Calculated properties

r2SCAN meta-GGA predicts that Ir3CuGa6 in P3m1, trigonal has a magnetic moment per atom of 0.0 μB per atom.

r²SCAN+rVV10 predicts that the (101) surface of SnGeO2F4 in P-1 has a CBM depth below vacuum (semi-local functional) of 6.92 eV and an ionization potential (semilocal DFT) of 9.72 eV.